According to rigid-ion Morse (force field), stishovite (SiO2) in P42/mnm has an energy relative to the Fd-3m structure of 184.9 meV/atom.
According to PET-MAD-S 1.6 (machine-learned potential), HfS2 in Pa-3 (remark: doubtful: it includes the strain energy of another functional's geometry) has an energy relative to the Fd-3m structure of 250.1 meV/atom.